Computed values

tetragonal (P42/nmc) HfO2 with Gd on 6.25% of the cation sites and compensating vacancies on 1.56% of the O sites, stress-free, one quasi-random Hf30Gd2O63 cell by r2SCAN+rVV10 => volume per cation site 33.21 Å³
wurtzite GaN doped with 8.33% Gd on the cation sites, (0001) film, biaxial strain ε = -2%, one Ga₄₄Gd₄N₄₈ quasirandom cell, lowest-lying unconstrained +P to −P path found, 48 f.u. by r2SCAN+rVV10 (remark: 4f levels left out) => volume per cation site (at the transition state) 23.64 Å³, c/a ratio (at the transition state) 1.714, computed band gap (at the transition state) 2.20 eV